Computed values

1. hcp La, ε_biax = -1.5% in the (10-10) plane: WC (remark: doubtful) mean Fermi velocity 3.007 10⁵ m/s